Calculated properties

Calculations on a neutral Se-site vacancy (site 1 of 3) in Ga4TeSe3 in Pmn21, No. 31 (32-atom simulation cell, with respect to the elemental phases) with TM (remark: doubtful: it includes the strain energy of another functional's geometry) yield an E_f of 3.19 eV.
Calculations on a neutral Hf interstitial in HfZr2 in P6/mmm (36-atom cell) with DFT-HSE06 yield a near-Fermi-level density of states (DOS, window half-width ≈ 0.4 eV) of 0.638 states/eV per atom.
With HSEsol, we obtain for substitutional Zn on the Pd site in L12 Pd3Ti in Pm-3m, No. 221 (substituted fraction x = 1/24) a near-Fermi-level density of states (DOS, window half-width ≈ 0.4 eV) of 0.699 states/eV per atom.
Calculations on substitutional Bi on the Al site in B2 AlPd (substituted fraction x = 1/16) with r²SCAN+SOC yield an energy of substitution of 3.10 eV.